| Compound | Case | Functional | Remark | Core-level Si 2p binding-energy shift (relative to the same atom without the defect) [eV] |
|---|---|---|---|---|
| Si(001)–SiO2 interface model 3 | Si atom (bonded to 2 O at 1.64 to 1.65 Å and 2 Si at 2.32 to 2.34 Å; 0.7 Å from the defect's centre; 0.9 Å into the Si from the interface) at a regular Si-Si bond with added H (charge 0; spin moment 1 μB; 0.5 Å into the Si from the interface) in a stack | HSE06 ΔSCF | atoms' shifts narrowly missed their lab check; one small model of the interface; the mean of any spin-split line; the passivant doesn't stay bonded at the defect; the named bond stays whole, and another breaks; the frozen core made Si's shifts 12% too large in test molecules | 0.09 |